| Crystal | Space group | Method | Remark | Energy of formation [eV per atom] |
|---|---|---|---|---|
| PbHg₂MgTe₄ | R3m, no. 160 | PET-OMAD-S+D3(BJ) (machine-learned potential) | - | -0.2 |
| CuNi₂Se₄ | C2/m, no. 12 | HSE06 hybrid DFT | - | -0.2 |
| ZrTaPt₈ | Cmmm, no. 65 | WC | doubtful: it includes the strain energy of another functional's geometry | -0.4 |
| LaOs₂Zn₂C | P4/mmm, no. 123 | PET-OMat-S (machine-learned potential) | - | -0.2 |
| Hf₂NbMn₃ | R3̄m, no. 166 | SCAN | doubtful: it includes the strain energy of another functional's geometry | -0.1 |
| CoCu₅ | P2/m, no. 10 | MACE-MPA-0 (machine-learned potential) | - | 0.1 |
| V₄Fe₂NiPtSn₄ | I4̄, no. 82 | DFT-LDA | doubtful: it includes the strain energy of another functional's geometry | -0.1 |
| Ga₇As₅Sb₂ | R3m, no. 160 | PET-OMAD-S+D3(BJ) (machine-learned potential) | - | -0.2 |
| Zr₂BiSb₃ | Fmm2, no. 42 | MS1 | doubtful: it includes the strain energy of another functional's geometry | -0.5 |
| HfTaCoSi₂ | I4̄m2, no. 119 | r2SCAN meta-GGA | - | -0.4 |
| VNbO₄ | P2₁/m, no. 11 | DFT-LDA | doubtful: it includes the strain energy of another functional's geometry | -2.7 |
| Ga₂Al₂P₃Sb | R3m, no. 160 | r2SCAN meta-GGA | - | -0.4 |
| CaPtSe₃ | P6₃/mmc, no. 194 | HSE06 hybrid DFT | doubtful: it includes the strain energy of another functional's geometry | -0.8 |
| Pb₅MgSe₃S₃ | P4/mmm, no. 123 | DFT (PBEsol) | - | -0.6 |
| CaAg₂Ga₃ | P6/mmm, no. 191 | r2SCAN meta-GGA | - | -0.3 |
| AgInGeSe₄ | I4̄, no. 82 | HSE06 hybrid DFT | - | -0.5 |